formula, space group, system, functional, remark, result
Ti2TaMoCu2, P4mm, 1 + 1 superlattice, LDA, doubtful: it includes the strain energy of another functional's geometry, formation enthalpy -0.14 eV/atom
monoclinic HfTiO, P2/c, periodic 2/2 multilayer, r²SCAN, -, formation enthalpy -1.93 eV/atom
monoclinic K2Rh2SeS3, Cm, -, r²SCAN, -, hole effective mass (harmonic mean over directions) 1.357 mₑ
monoclinic BaSrMgZnSi2, Pm, periodic 2/2 multilayer, PBEsol, "doubtful: the k-mesh, or the interpolation on it, may be too coarse", density of states N(E) averaged over approximately EF ± 0.4 eV 0.218 states/eV per atom